Calculated properties

one sulfur atom incorporated on the nickel sublattice of NiSi at 0.1 Å below the Ni/Si-terminated (010) face, b < a < c setting, S relaxes off-site by r²SCAN+rVV10 on rescaled rev-vdW-DF2 geometries (remark: the same calculation in rev-vdW-DF2 missed its lab check on pure metals; metastable, as the impurity lies lower away from the site) → substitution energy (S taken from gaseous H2S minus H2, Ni returned to ferromagnetic solid Ni) -0.51 eV, segregation energy (from the like site 5.0 Å deep, negative if this site is favored) -4.06 eV
Al/Co-terminated CoAl(110) with one outermost Al atom replaced by Zr by rev-vdW-DF2 (remark: this method missed its lab check on pure metals) → substitution energy (Zr taken from solid Zr, Al returned to solid Al) -0.11 eV, segregation energy (from the like site 4.1 Å deep, negative if this site is favored) -0.98 eV